Calculated properties

Sc6Ge2PTe3 in C2/m by HSE06 hybrid DFT (remark: doubtful: it includes the strain energy of another functional's geometry) -> heat of formation -1.33 eV per atom
SrTl3 in Pm-3m, (111) surface, 14.1 Å film by r2SCAN meta-GGA -> DOS within ~0.2 eV of EF 0.553 states/eV per atom
Sn(1 1 0) surface in Pa-3, No. 205, 8.5 Å film by HSE06 hybrid DFT -> calculated band gap 0.00 eV [lab value: bulk Sn (α, Fd-3m): band gap 0.0 eV (0 K)]
low-temperature orthorhombic NaCN in Pmmn, (001) surface, 14.6 Å film by HISS -> electron affinity χ 1.85 eV
intermetallic Fe2Ir in C2/m, No. 12 by r2SCAN+rVV10 -> calculated band gap 0.00 eV
intermetallic Au3Cu2, slab model of the (001) surface, about 13 Å thick ({111} on the underlying tetragonal axes) by HISS+SOC -> WF 4.84 eV
ordered W0.625Mo0.375(1 1 0) surface in P4/mmm, No. 123, 8.9 Å film by HSE12s (remark: doubtful: it includes the strain energy of another functional's geometry) -> surface energy γ 3.70 J/m2
ordered Hg0.2Zn0.8Se0.2Te0.8(11-20) surface in R3m, No. 160, 8.6 Å film by HISS -> VBM depth below vacuum 5.98 eV